Simulation summary

DFT-HSE06 run on Fe2Co3Pt5 (P4/mmm, tetragonal), (1 1 0) slab, 3.8 Å thick film (remark: doubtful: the cells may be in different spin or electronic states, so their differences needn't come from the stated change) finished: work function = 5.0 eV
HSEsol run on CrAl12, (001) thin film, approx. thickness 8 Å, Ga instead of the outermost Al (remark: doubtful) finished: work function = 4.3 eV
HSE12s run on ordered Zr0.75Ti0.25Te2 (R-3m, rhombohedral), ultrathin sheet, 2 layers thick finished: work function = 5.0 eV
DFT-r2SCAN run on MoIr, (110) thin film, around 10 Å thick, {100} surface in the parent cubic setting, substitutional Rh on the outermost Ir sites finished: work function = 4.4 eV
DFT-HSE06 run on MgTiAuAg (F-43m), (110) surface, 6.8 Å film finished: work function = 4.0 eV
BEEF-vdW run on AgCu3 (R-3m, rhombohedral), (11-20) slab, 4.0 Å thick film finished: work function = 4.5 eV
DFT-HSE06 run on V7Rh (I4/mmm, tetragonal), (1 0 0) slab, 10.4 Å thick film finished: work function = 4.8 eV
DFT-HSE06 run on RhZn2Ga (P63/mmc), (0001) surface, 11.9 Å film (remark: doubtful) finished: work function = 4.2 eV
r2SCAN+SOC run on Zr3Ir2PdAl3 (P-62m), (10-10) surface, 18.5 Å film finished: work function = 4.0 eV
r2SCAN+rVV10 run on CrPd2O6 (C2/m), sheet, 2 layers finished: work function = 7.7 eV
DFT-PBEsol run on AgCu8 (R-3), (10-11) surface, 7.6 Å film finished: work function = 4.5 eV
r2SCAN+rVV10 run on CoGa2Al6 (Immm, orthorhombic), (0 0 1) slab, 12.4 Å thick film (remark: doubtful: the k-mesh, or the interpolation on it, may be too coarse) finished: work function = 4.6 eV
DFT-r2SCAN run on marcasite-type NiSe2 (Pnnm, orthorhombic), (0 0 1) slab, 7.3 Å thick film finished: work function = 4.9 eV
HISS+SOC run on Zr4NS, (110) thin film, ~8 Å thick ({100} of the parent tetragonal lattice), outermost S replaced by Te finished: work function = 3.2 eV
DFT-r2SCAN run on Nb2Se, W substituting for Nb (13-fold site) in a sheet, 1 in 16 (remark: doubtful) finished: work function = 4.0 eV
DFT-r2SCAN run on Ti4FeRh (P4/mmm, tetragonal), (1 0 1) slab, 8.6 Å thick film finished: work function = 3.3 eV
DFT-r2SCAN run on Mg4HfAg5 (P4/mmm, tetragonal), (1 0 1) slab, 6.3 Å thick film finished: work function = 3.7 eV
r2SCAN+D3(BJ) run on L12 NbRu3, (3 1 1) slab, 7.0 Å thick film finished: work function = 4.3 eV
DFT-PBEsol run on ZrRhAs (Pnma, orthorhombic), (0 1 0) slab, 3.9 Å thick film finished: work function = 4.2 eV
MS-PBEl run on RuRh2 (P-3m1, trigonal), (11-20) slab, 6.7 Å thick film finished: work function = 4.3 eV
DFT (LDA) run on BaAl2Si2 (I4/mmm, tetragonal), (1 0 1) slab, 4.0 Å thick film (remark: doubtful) finished: work function = 4.5 eV
DFT-PBEsol run on Pt2Pd2Ni5 (C2/m, monoclinic), (0 0 1) slab, 11.0 Å thick film finished: work function = 5.3 eV
DFT-PBEsol run on Mg6AuGa (I4/mmm, tetragonal), (1 0 0) slab, 7.4 Å thick film finished: work function = 3.9 eV
DFT-HSE06 run on W5As4, (110) thin film, thickness t ≈ 14 Å finished: work function = 4.1 eV
BEEF-vdW run on Ti6Sn2O (Fm-3m, cubic), (1 1 1) slab, 4.8 Å thick film finished: work function = 4.5 eV
r2SCAN+SOC run on LaAg2Sn (P63/mmc), (10-10) surface, 12.4 Å film finished: work function = 3.1 eV
DFT-PBEsol run on BaCrS2 (P4/nmm), (100) surface, 6.8 Å film finished: work function = 3.2 eV
DFT-r2SCAN run on AgAl3 (P4/nmm, tetragonal), (1 0 1) slab, 11.3 Å thick film finished: work function = 4.3 eV
r2SCAN+SOC run on Y3RhPd2InSn2 (Amm2), (110) surface, 5.3 Å film finished: work function = 3.6 eV
DFT-r2SCAN run on Ni7Zn3 (C2/m, monoclinic), (0 1 0) slab, 7.2 Å thick film (remark: doubtful) finished: work function = 4.7 eV
DFT-r2SCAN run on TiNb (P4/nmm), (101) surface, 11.6 Å film finished: work function = 3.8 eV
DFT-HSE06 run on WSi2C3 (Imm2, orthorhombic), (1 0 0) slab, 9.1 Å thick film finished: work function = 4.8 eV